Calculated properties

Formula & Space group & System & Functional & Remark & Surface energy [J/m²] \\
\hline
CuInSn2 & P4/mmm & (110) surface, 4.5 Å film & DFT-r2SCAN & - & 0.44 \\
HfTi5Ga6 & Immm & (001) slab, t_film = 6.0 Å & DFT-HSE06 & doubtful: it includes the strain energy of another functional's geometry & 1.78 \\
ordered In0.5Al0.5Sb & R3m & (11-20) slab, t_film = 11.2 Å & DFT-r2SCAN & - & 0.52 \\
Ni5Ge & Cmmm & (010) slab, t_film = 15.5 Å & PET-OMat-S (machine-learned potential) & - & 2.41 \\
Ga4N3As & Cm & (010) slab, t_film = 8.4 Å & PET-MAD-S 1.6 (machine-learned potential) & - & 0.65 \\
Ag3AsS4 & I-42m & (100) surface, 14.1 Å film & DFT-r2SCAN & - & 0.36 \\
LaAgOSe & P4/nmm & (100) slab, t_film = 10.2 Å & HISS & doubtful: it includes the strain energy of another functional's geometry & 0.89 \\
CoFe & Pm-3m & (110) slab, t_film = 9.9 Å & MEAM (force field) & - & 2.48 \\
TiFe2Al & Fm-3m & (110) slab, t_film = 6.1 Å & MACE-MPA-0 (machine-learned potential) & - & 2.34 \\
Sr2Pt2Pd2P3 & I-4m2 & (100) slab, t_film = 4.2 Å & PET-MAD-S 1.6 (machine-learned potential) & - & 1.17 \\
KVCl6 & F-43m & (110) slab, t_film = 17.0 Å & DFT (LDA) & doubtful: it includes the strain energy of another functional's geometry & 0.10 \\
TaMnPt2 & I4/mmm & (100) slab, t_film = 3.9 Å & BEEF-vdW & doubtful: it includes the strain energy of another functional's geometry & 2.15 \\
BaMn2Bi2 & I4/mmm & (100) slab, t_film = 6.8 Å & DFT-PBEsol & not the ground state & 0.65 \\
TiWO3 & C2/m & (100) slab, t_film = 10.4 Å & DFT-HSE06 & doubtful: it includes the strain energy of another functional's geometry & 1.13 \\
Sr3In4Ge2 & C2/m & (010) slab, t_film = 6.9 Å & DFT-HSE06 & doubtful: it includes the strain energy of another functional's geometry & 0.72 \\
TaCo & Cmcm & (010) slab, t_film = 4.1 Å & EAM (force field) & - & 2.18 \\
NaTl2CrCl6 & P-3m1 & (10-10) slab, t_film = 11.9 Å & r²SCAN+rVV10 & - & 0.18 \\
LiCl2 & P-1 & (100) slab, t_film = 14.0 Å & DFT-HSE06 & doubtful: it includes the strain energy of another functional's geometry & 0.10 \\
CaLa2Pt2 & P4/mbm & (100) slab, t_film = 7.9 Å & DFT-r2SCAN & - & 0.80 \\
Pd5Au4Ag2 & P-1 & (010) slab, t_film = 14.5 Å & r²SCAN+SOC & doubtful: it includes the strain energy of another functional's geometry & 1.46 \\
SnSeTe & C2/m & (110) surface, 11.4 Å film & DFT-r2SCAN & doubtful: it includes the strain energy of another functional's geometry & 0.25 \\
lanthanum diarsenide & P21/c & (001) slab, t_film = 20.3 Å & BLYP & doubtful: it includes the strain energy of another functional's geometry & 0.67 \\
RuGa2 & Fddd & (001) slab, t_film = 6.5 Å & MACE-MPA-0 (machine-learned potential) & - & 1.30 \\
DyPd2In & Fm-3m & (110) surface, 4.7 Å film & SevenNet-0 (machine-learned potential) & - & 0.86 \\
BaCuSi & P-6m2 & (11-20) surface, 8.2 Å film & AM05 & doubtful: it includes the strain energy of another functional's geometry & 0.89 \\
Hf3Ti2In & Cmmm & (010) slab, t_film = 19.8 Å & r²SCAN+SOC & doubtful: it includes the strain energy of another functional's geometry & 2.15 \\
Heusler HfPd2Sn & Fm-3m & (110) surface, 9.2 Å film & DFT-r2SCAN & - & 1.38 \\
Au2CuSn3 & C2/m & (100) slab, t_film = 13.0 Å & PET-OMAD-S (machine-learned potential) & - & 0.89 \\
VMnRuCo & F-43m & (110) slab, t_film = 6.2 Å & PET-OMat-S (machine-learned potential) & - & 2.20 \\
Ba2MgH6 & Fm-3m & (111) surface, 4.6 Å film & DFT-r2SCAN & - & 0.31 \\
HfTiAuCu & P4mm & (110) slab, t_film = 11.6 Å & DFT-r2SCAN & - & 1.79 \\
Mg2Cd2STe3 & Cm & (010) slab, t_film = 11.1 Å & DFT-r2SCAN & - & 0.34 \\